DFT results

According to r²SCAN+rVV10, one H2O molecule in SiOCN (amorphous, 11 at% H, model formula Si₄₀O₄₀N₁₈C₁₀H₁₄) (at one cell's lowest site, centred 1.99 Å from the nearest atom of the undisturbed glass, closest contact H to N 1.83 Å, at rest) (remark: the glass is a bond-switching model; for the intact gas, which may also react with the glass) has a highest harmonic frequency of the guest (host atoms fixed) of 3810 cm^-1, a 2nd highest harmonic frequency from the guest-only partial Hessian of 3280 cm^-1, a 3rd highest guest harmonic frequency in the frozen-host approximation of 1620 cm^-1, a harmonic vibrational frequency of the guest's 4th highest mode with the glass atoms frozen of 770 cm^-1, a harmonic vibrational frequency of the guest's 5th highest mode with the glass atoms frozen of 540 cm^-1 and a harmonic vibrational frequency of the guest's 6th highest mode with the glass atoms frozen of 340 cm^-1. At the r²SCAN+rVV10 level, one He atom in amorphous SiO2 with one OH group to six Si (modelled as Si36O75H6) (at one cell's bottleneck, in a ring of 9 Si and 9 O atoms, centred 2.05 Å from the nearest atom of the undisturbed glass, closest contact He to O 2.33 Å, at the transition state) (remark: the glass is a bond-switching model) shows a highest harmonic frequency of the guest (host atoms fixed) of 470 cm^-1 and a 2nd highest harmonic frequency from the guest-only partial Hessian of 230 cm^-1.